We ran rSCAN on CdSe (cadmium selenide) (Fm-3m) (remark: doubtful) and found that its density of states within about 0.2 eV of the Fermi energy is 0.067 states/eV per atom. We ran PET-OMat-S (machine-learned potential) on Zr2NbN3 (Cmmm) and found that its energy relative to the ordered I4/mmm structure is 5.744 meV per atom.